Computed values

- intermetallic YCu4Ag in F-43m, cubic: r2SCAN meta-GGA lowest optical phonon at the zone centre (negative if imaginary) 107.5 cm⁻¹, electron-phonon coupling constant λ 0.355, electrons' mean free path at 300 K 6.747 nm
- Li2TaBiO6 in R3: SevenNet-l3i5+D3(BJ) (machine-learned potential) (remark: without LO-TO splitting) top optical phonon 770 cm-1
- hafnium sulfide (HfS3) in P21/m, monoclinic, +3% uniaxial strain along [100]: HSE06+D3 (remark: without LO-TO splitting) top optical phonon 554 cm-1; vs lab value: unstrained HfS3 (P21/m): highest zone-centre phonon 525 cm⁻¹ (Bu diatomic S-S stretch, infrared transmission)
- sodium cesium niobium oxide (Na2CsNbO4) in I-42m, tetragonal, -3% biaxial strain in the (001) plane: GGA-PBEsol energy relative to the unstrained cell 9.354 meV/atom, mean in-plane stress, positive in tension -2.698 GPa
- HfMoGe in Pnma, -1% biaxial strain in the (010) plane: r2SCAN meta-GGA volume 16.9 Å³/atom
- magnesium carbide (Mg2C3) in Pnnm, orthorhombic, +4.5% shear strain between [001] and [010]: GGA-PBEsol lowest optical phonon at the zone centre (negative if imaginary) 100.7 cm⁻¹, mean electronic relative permittivity 5.613, long-wavelength refractive index (mean over directions) 2.369
- Zr2Nb2CoIrSi4 in C222, orthorhombic: GGA-PBEsol lowest optical phonon at the zone centre (negative if imaginary) 34.69 cm⁻¹
- KHS in R3m, rhombohedral: r2SCAN meta-GGA static permittivity 5.6
- Nb5Au in P4/mmm: r2SCAN meta-GGA density of states within about 0.2 eV of the Fermi level 0.998 states/eV per atom
- Ni2Ga in I4/mcm, at 8 GPa: CHGNet 0.3.0 (machine-learned potential) (remark: without LO-TO splitting) top optical phonon 340 cm-1
- ordered In0.25Ga0.75P0.25Sb0.75 in P3m1, trigonal: GGA-PBEsol volume 27.8 Å³/atom
- blue gold (AuIn2), +1% biaxial strain in the (110) plane, other dimensions held: r2SCAN meta-GGA lowest optical phonon at the zone centre (negative if imaginary) 108.3 cm⁻¹
- cesium aluminum oxide (CsAlO2) in I-42d, tetragonal, on the lattice of RbAlO2: HSE06 hybrid DFT mean distance to the nearest neighbour 2.074 Å, mean distance from the Cs site to its 4 nearest neighbours 3.107 Å
- ordered K1.5Rb0.5AgSb in Pm, monoclinic: HISS volume 35.9 Å³/atom
- Mn4STe3 in R3m: r2SCAN meta-GGA (remark: not the ground state) largest spin moment on one atom 4.614 μB
- TaRu3Al2 in Cmmm: r2SCAN meta-GGA phonon-limited resistivity at 300 K 8.3 μΩ cm